DFT results

amorphous Ga-Zn oxide (Ga:Zn = 2:1), Ga atom (bonded to 4 O; 3.39 Å from the defect) at interstitial H (charge -1; as a hydroxyl; nearest metals Zn at 2.3 Å, Ga at 2.5 Å, Ga at 3.1 Å, Zn at 3.4 Å and Ga at 3.4 Å) / r2SCAN meta-GGA (remark: not checked against measurements; a learned potential made the glass; metals trap two of the electrons; without the cell's charged background, about 0.2 eV higher per unit of positive charge; with the core hole its sign may differ) / initial-state Ga 1s binding-energy shift (relative to its element's mean in the defect-free film): -0.09 eV / initial-state Ga 1s binding-energy shift (relative to the same atom without the defect): -0.02 eV